First-principles data

According to PBE, Ba4FeNiO8 in Pc has a distance from iron to the closest atom in its first coordination shell of 1.763 Å and a distance from Fe to its farthest first-shell neighbor of 1.797 Å.